Simulation summary

crystal, symmetry, system, functional, result
orthorhombic BaZn2O3, #36, -, HSE06, calculated lowest direct bandgap 3.53 eV
tetragonal perovskite SrHfO3, -, (001)-oriented surface, r²SCAN, surface energy per unit area 1.34 J m-2